We ran r2SCAN meta-GGA on Mn2NiCu [R3m] (+1.2% shear strain between [0001] and [11-20]) and found that its mean distance to the nearest neighbour is 2.408 Å, its shortest distance from Ni to its first shell of neighbours is 2.463 Å and its longest distance from Ni to its first shell of neighbours is 2.528 Å.
We ran DFT (PBEsol) on MnFePtCo [Pmmm] (+1% biaxial strain in the (100) plane, other dimensions held) and found that its mean distance to the nearest neighbour is 2.575 Å, its shortest distance from Mn to its first shell of neighbours is 2.574 Å and its longest distance from Mn to its first shell of neighbours is 2.612 Å.
When CaSn [Cmcm] (on the lattice of CaAg) is calculated with r2SCAN meta-GGA, the mean distance to the nearest neighbour is 3.049 Å and the mean distance from the Sn site to its 9 nearest neighbours is 3.135 Å.
When a 2D slab of CrSiTe₃ (under an in-plane biaxial strain of +3%) is calculated with DFT (PBE), the mean distance to the nearest neighbour is 2.566 Å, the height between the outermost atoms is 3.352 Å, the shortest distance from Cr to its first shell of neighbours is 2.815 Å and the longest distance from Cr to its first shell of neighbours is 2.815 Å.
When ordered Ta₂Mo₀.₅W₀.₅Co [#123] (biaxially strained by +2.25% in the (110) plane, cell otherwise fixed) is calculated with DFT (PBE), the mean distance to the nearest neighbour is 2.779 Å, the shortest distance from Mo to its first shell of neighbours is 2.778 Å and the longest distance from Mo to its first shell of neighbours is 2.778 Å.
We ran DFT (PBEsol) on Li₃Fe₃TeO₈ [#166] (+1.6% strain along [0001], no Poisson relaxation) and found that its mean distance to the nearest neighbour is 2.033 Å, its shortest distance from Li to its first shell of neighbours is 2.169 Å and its longest distance from Li to its first shell of neighbours is 2.231 Å.
We ran r2SCAN meta-GGA on 51R-SiC [#160] (biaxially strained by +1.5% in the (0001) plane, cell otherwise fixed) and found that its mean distance to the nearest neighbour is 1.896 Å, its shortest distance from C to its first shell of neighbours is 1.893 Å and its longest distance from C to its first shell of neighbours is 1.909 Å.
We ran PBE+D3(BJ) on ordered SnS₀.₅Se₁.₅ [#156] (biaxially strained by +2% in the (0001) plane, cell otherwise fixed) and found that its mean distance to the nearest neighbour is 2.710 Å, its shortest distance from Sn to its first shell of neighbours is 2.652 Å and its longest distance from Sn to its first shell of neighbours is 2.744 Å.
We ran DFT (PBEsol) on Co3Ni3Sn4TeS3 [Cm] (-2.4% uniaxial strain along [010], other dimensions held) and found that its mean distance to the nearest neighbour is 2.306 Å, its shortest distance from Sn to its first shell of neighbours is 2.618 Å and its longest distance from Sn to its first shell of neighbours is 3.277 Å.
We ran DFT (PBEsol) on In2ScAlN4 [P3m1] (on the lattice of In2GaAlN4) and found that its mean distance to the nearest neighbour is 2.001 Å and its mean distance from the Sc site to its 4 nearest neighbours is 2.043 Å.
We ran DFT (PBEsol) on a 2D slab of Zr₂MoTiSe₈ and found that its mean distance to the nearest neighbour is 2.574 Å, its height between the outermost atoms is 3.297 Å, its lattice constant a is 7.068 Å, its lattice constant b is 12.24 Å and its mean distance from the Mo site to its 6 nearest neighbours is 2.565 Å.
We ran DFT (PBE) on a sheet of InTe and found that its mean distance to the nearest neighbour is 2.854 Å, its height between the outermost atoms is 5.595 Å, its lattice constant a is 4.382 Å and its mean distance from the Te site to its 3 nearest neighbours is 2.885 Å.
When Pb₃GeO₄ [#8] (lattice fixed to that of Sn₃GeO₄) is calculated with rev-vdW-DF2, the mean distance to the nearest neighbour is 2.150 Å and the mean distance from the Pb site to its 4 nearest neighbours is 2.372 Å.
We ran DFT (PBE) on Pb₄SnSe₅ [#139] (biaxially strained by +2% in the (001) plane, cell otherwise fixed) and found that its mean distance to the nearest neighbour is 3.071 Å, its shortest distance from Pb to its first shell of neighbours is 3.071 Å and its longest distance from Pb to its first shell of neighbours is 3.157 Å.
We ran r2SCAN meta-GGA on KNb₄O₅F [#123] (under +1.8% shear between [100] and [001]) and found that its mean distance to the nearest neighbour is 2.166 Å, its shortest distance from F to its first shell of neighbours is 2.195 Å and its longest distance from F to its first shell of neighbours is 2.195 Å.
When Sr2AsVO6 [P4/mmm] (on the lattice of Sr2SbVO6) is calculated with DFT (PBEsol), the mean distance to the nearest neighbour is 2.126 Å and the mean distance from the As site to its 6 nearest neighbours is 2.014 Å.
We ran DFT (PBEsol) on ordered W₀.₇₅Mo₀.₂₅ [#10] (+1.5% strain along [100], no Poisson relaxation) and found that its mean distance to the nearest neighbour is 2.729 Å, its shortest distance from W to its first shell of neighbours is 2.728 Å and its longest distance from W to its first shell of neighbours is 2.778 Å.
When ordered Hf₀.₈Zr₀.₂N [#87] (biaxially strained by +1.6% in the (001) plane, cell otherwise fixed) is calculated with r2SCAN meta-GGA, the mean distance to the nearest neighbour is 2.264 Å, the shortest distance from N to its first shell of neighbours is 2.264 Å and the longest distance from N to its first shell of neighbours is 2.353 Å.
We ran DFT (PBEsol) on ordered Hf₀.₂₅Zr₀.₂₅Ti₀.₅Si [#6] (biaxially strained by +3% in the (010) plane, cell otherwise fixed) and found that its mean distance to the nearest neighbour is 2.561 Å, its shortest distance from Zr to its first shell of neighbours is 2.732 Å and its longest distance from Zr to its first shell of neighbours is 2.991 Å.
When Tl₂BiSbS₄ [#12] (under +3% shear between [100] and [010]) is calculated with DFT (PBEsol), the mean distance to the nearest neighbour is 2.836 Å, the shortest distance from S to its first shell of neighbours is 2.753 Å and the longest distance from S to its first shell of neighbours is 3.188 Å.
We ran DFT (PBE) on ordered CuIn₀.₅Ga₀.₅S₂ [#82] (lattice fixed to that of Cu₂InGaSe₄) and found that its mean distance to the nearest neighbour is 2.471 Å and its mean distance from the S site to its 4 nearest neighbours is 2.502 Å.
We ran r2SCAN meta-GGA on rhombohedral BiAlO₃ [#161] (biaxially strained by -2.25% in the (0001) plane, cell otherwise fixed) and found that its mean distance to the nearest neighbour is 1.947 Å, its shortest distance from Bi to its first shell of neighbours is 2.326 Å and its longest distance from Bi to its first shell of neighbours is 2.467 Å.
We ran PBE+D3(BJ) on ordered SnS₀.₇₅Se₁.₂₅ [#8] (lattice fixed to that of W₄S₃Se₅) and found that its mean distance to the nearest neighbour is 2.504 Å and its mean distance from the Sn site to its 6 nearest neighbours is 2.823 Å.
When Y2CoAg [P4/mmm] (on the lattice of Ca2CoAg) is calculated with DFT (PBEsol), the mean distance to the nearest neighbour is 2.977 Å and the mean distance from the Y site to its 13 nearest neighbours is 3.174 Å.